First-principles data

PBEsol gives vanadium (V, which isn't a vacancy) on Mo's site in α-MoSi2 in I4/mmm (remark: not checked against measurements) a hydrostatic strain-induced shift in formation energy at ΔV/V = -1.5% of -53 meV, a hydrostatic strain-induced shift in formation energy at ΔV/V = +1.5% of 48 meV, a change in defect formation energy at -2% biaxial strain in the (001) plane of -177 meV, a change in defect formation energy at +2% biaxial strain in the (001) plane of 149 meV, a ΔEf at -1% strain under uniaxial stress along [100] of -34 meV and a ΔEf at +1% strain under uniaxial stress along [100] of 26 meV. rev-vdW-DF2//r2SCAN+rVV10 gives the reaction [C2H2N3]H* + Hf(NMe2)4 → [C2H2N3]Hf(NMe2)3* + HNMe2 (Hf(NMe2)4 = tetrakis(dimethylamido)hafnium) at a full inhibitor layer of 1,2,4-triazole (bound by triazole → C2H3N3*; 3.8 per nm²), less one molecule per cell, on clean ruthenium (0001) surface (lateral cell area: 1.57 nm²) (remark: not checked against measurements; the separated products may be too high) a ΔE, separated reactants → separated products of -1.35 eV. binary-encounter-Bethe (BEB) theory on Hartree-Fock orbitals with an ωB97M-V threshold predicts that gaseous 4-CF3C6H4NH2 (name: 4-(trifluoromethyl)aniline) (remark: not checked against measurements) has an electron ionization (EI) cross-section peak energy of 89 eV. scalar-relativistic ωB97M-V predicts that the isolated neutral Tc–Ag diatomic system (lowest potential curve found, separated-atom asymptote set to zero) (remark: not checked against measurements) has a pair potential V(r) at r = 2.4 Å of -1.021 eV. r2SCAN+rVV10 gives the F/NH-terminated β-Si3N4(0001) surface (6.0 F and 6.0 NH per nm²) after replacement of 0.7 N atoms per nm² with 3 F each (lateral cell area of 1.50 nm²) (remark: a rebuilt layer, which a real surface needn't reach) a ΔV_vac relative to the unmodified surface, referenced to the bulk-like potential in the slab interior of 0.22 eV. rev-vdW-DF2 predicts that an antiparallel bilayer of H-MoTe2 midway between AbA BaB and AbA CbC stacking (site order: bottom to top, uppercase = anion) (remark: not checked against measurements; sensitive to the choice of valence shells) has a relative stacking energy (AbA BaB set to zero) of 41.26 meV per unit cell and a vertical separation between the closest atomic planes of neighboring layers of 3.621 Å. r²SCAN predicts that the antipolar Pbca phase of ZrO2 with Ni substituted on 3.12% of the cation sites and 1.56% of the O sites vacant for charge compensation (fully relaxed, single Zr31NiO63 SQS) (remark: not checked against measurements) has a total energy relative to the ferroelectric orthorhombic phase (Pca21) of -1.5 meV per formula unit. harmonic transition-state theory on RPBE//rev-vdW-DF2 gives the conversion of cyclo[C(CH2CH3)CH2CH2CH2CH]* to cyclo[C(CH2CH3)CH2CH2CHCH]* + H* over IrSi(011) (Si-terminated, axes chosen so that b < a < c) a log10 of the backward rate constant in site⁻¹ s⁻¹ at 300 °C and unit coverages of 5.6 and a common logarithm of the reaction probability per molecule striking the surface from the gas at 300 °C of -12.7. r2SCAN with half a core hole gives an O atom (neighbours Ga at 1.83 Å (which has 4 O), Zn at 1.96 Å (4 O), In at 2.13 Å (6 O)) in melt-quenched amorphous InGaZnO4 (quench rate 270 K/ps) (quenched structure 1, no defects, broadening of 1 eV, energy axis shifted so the ZnO peak matches experiment) (remark: such values missed their lab check; a learned potential made the glass) an O K-edge XAS peak position (5th of 5 peaks) of 546.0 eV. r²SCAN predicts that the (10-10) inversion domain boundary with the IDB* structure in ZnO in P63mc (p = 10×10²⁰ cm⁻³) has a dilatation normal to the fault plane of 0.062 Å. RPBE//rev-vdW-DF2 gives an adlayer of CoCp on Al/Co-terminated CoAl(110) (simulation cell of 0.91 nm² in the surface plane) (remark: not checked against measurements; may include the slab's own magnetism; the program warned about an electronic state) an E_f per adsorbate at 2.2 nm⁻² (average, referenced to Co(s), CH4(g) and H2(g)) of 6.16 eV. r²SCAN gives an O atom (bonded to 2 In and 2 Zn; 2.76 Å from the defect) at interstitial H (charge -1; as a hydroxyl; nearest metals In at 2.6 Å, Zn at 2.6 Å, In at 2.6 Å, In at 2.6 Å and Zn at 2.7 Å) in non-crystalline In–Ga–Zn oxide with [In]:[Ga]:[Zn] = 2:1:1 (remark: such values missed their lab check; a learned potential made the glass; it may ionize in a larger cell; metals trap two of the electrons, and in HSE06 such forms are almost never as stable as charge +1; the sign means little, as η is near 1) a ¹⁷O C_Q of -1.95 MHz and an asymmetry parameter η of the electric field gradient tensor of 0.98. r2SCAN+rVV10 predicts that Cr(CO)6 adsorbed on the bare (111) facet of Ir (non-dissociative adsorption, θ = 0.98 nm⁻²) (remark: at best metastable, as a reacted form is lower in r2SCAN+rVV10) has a minimum nonbonded O(ads)···Ir(surf) distance of 3.10 Å. RPBE//rev-vdW-DF2 gives Ti(CH3CH(CH3)O)4 adsorbed on Si-terminated C54-TiSi2(111) (remark: the same calculation in rev-vdW-DF2 missed its lab check) an adsorption energy E_ads (negative = bound) of 0.54 eV and a ΔE_form (ref. Ti(s), CH4(g), H2O(g), H2(g)) of 7.31 eV. harmonic transition-state theory on r2SCAN+rVV10//rev-vdW-DF2 predicts that the reaction Mo(CH3NCH2)* → Mo* + CH3NCH2* on Mo/N-terminated β-Mo2N(001) (remark: the same calculation in rev-vdW-DF2 missed its lab check on barriers; the barrier may be too low, as DFT didn't follow the whole path) has a log₁₀ of the forward rate constant kf (s⁻¹) at 200 °C of 4.7, a log₁₀ of the forward rate constant kf (s⁻¹) at 300 °C of 6.3, a log₁₀ of the forward rate constant kf (s⁻¹) at 400 °C of 7.4 and a log10 of the backward rate constant in site⁻¹ s⁻¹ at 300 °C and unit coverages of 7.6. RPBE//rev-vdW-DF2 gives the bond scission of adsorbed CH3CH(CH3)NC(CH2)NCH(CH3)CH3 that gives CH3CH(CH3)NCCH2* and CH3CH(CH3)N* on the Si-terminated (111) surface of NiSi2 an activation barrier relative to the adsorbed reactant of 0.77 eV. r2SCAN-D4//ωB97X-D3(BJ) gives the gas-phase dissociative ionization e⁻ + Mo(NtBu)F → Mo(NtBu) + F⁺ + 2 e⁻ (remark: not checked against measurements; a ground state's spin is unsure) a thermochemical onset at 0 K of 24.19 eV. r2SCAN ΔSCF on r2SCAN+rVV10 geometries predicts that a Cl atom (bonded to Mo) of intact adsorbed MoO2Cl2 on hydroxylated monoclinic HfO2(-111), with 2.3 terminal OH and 2.3 bridging OH per nm² (coverage 0.76 per nm²) (remark: not checked against measurements) has a Cl 2p3/2 XPS chemical shift referenced to the Cl atom bonded to Mo in the free MoO2Cl2 molecule of -2.51 eV, an initial-state part of BE(Cl 2p3/2) − BE(2p3/2 of Mo-bonded Cl in MoO2Cl2 gas) of -1.24 eV and a Cl 2p3/2 BE shift due to final-state effects, referenced to Cl bound to Mo in MoO2Cl2 vapor of -1.27 eV. PBEsol ΔSCF on r2SCAN+rVV10 geometries gives a surface Si atom (bonded to 3 Si, and to S of the adsorbate; 0.5 Å below the adsorbate-free surface's top heavy atom; one of 2 alike) beside adsorbed atomic S on bare Si(100), with buckled dimers (p(2×2)) (coverage 0.85 per nm²) (remark: its lab check passed, but had no case like this) a Si 2p3/2 BE (vs. E_vac of the adsorbate-free surface, one-point calibration to experiment) of 104.49 eV and a Si 2p3/2 binding energy shift relative to the substrate peak of 0.15 eV. r2SCAN+rVV10 predicts that polar orthorhombic (Pca21) ZrO2 ((001) film at -2% biaxial strain, single domain, axis 1 the long one and 3 along the polarization as counted from fluorite) (remark: not checked against measurements) has a C44 of 92 GPa, a C55 of 103 GPa and a C66 of 147 GPa. optB88-vdW//rev-vdW-DF2 gives SiH3Cl(ads) on W(110) (remark: the same calculation in rev-vdW-DF2 missed its lab check; some starts fell apart, so it may be short-lived) an adsorption energy E_ads (negative = bound) of -2.51 eV and a formation energy relative to SiH4(g), HCl(g) and H2(g) of -3.30 eV. r²SCAN predicts that an O atom (bonded to 1 In and 3 Zn; 3.34 Å from the defect) at interstitial H (charge -1; as H on metal; nearest metals Zn at 1.7 Å, Zn at 1.8 Å, In at 2.2 Å, Zn at 3.3 Å and Zn at 3.3 Å) in amorphous In-Zn-O with In:Zn = 1:1 (remark: not checked against measurements; a learned potential made the glass; usually not the lowest form at this charge; includes a lasting rearrangement of the glass; without the cell's charged background, about 0.2 eV higher per unit of positive charge; with the core hole its sign may differ) has an O 1s XPS binding energy shift (initial-state approximation) referenced to the mean of all O sites in the defect-free film of 0.00 eV and an initial-state contribution to the O 1s binding energy shift, referenced to the same atom with no defect present of 0.15 eV. transition-state theory on rev-vdW-DF2//r2SCAN+rVV10 gives the reaction [C4H9S]* + MoCp2H2 → H* + [C4H9S]MoH(C5H5)2 (MoCp2H2 = bis(cyclopentadienyl)dihydridomolybdenum) at a full inhibitor layer of butanethiol (bound by BuSH → C4H9S* + ½ H2; 5.6 per nm²) on TiN (100), bare (cell footprint 1.78 nm², gas pressure set to 10 Pa) (remark: not checked against measurements; from a constrained structure, not a true saddle; the reference layer relaxed to a lower form; with estimated vibrations) an Arrhenius activation energy at 250 °C, relative to the adsorbed state of 4.61 eV, a log10 of the forward rate constant from the adsorbed state (s⁻¹) at 250 °C of -32.2 and a log10 γ (γ = reaction probability per collision) at 250 °C of -46.9. PBE0-D3(BJ) on r2SCAN+rVV10 geometries predicts that one triplet O2 molecule in hydrogenated a-SiCN containing 39 atom % H (Si36N22C28H54 supercell) (energetically preferred site in one glass model, centered 2.89 Å from the nearest atom of the unperturbed network, closest approach O–H at 2.73 Å) (remark: not checked against measurements; the glass is a bond-switching model; the search can miss sites where the gas takes an electron or reacts) has an insertion energy (from the gas phase, negative when bound) of -0.23 eV.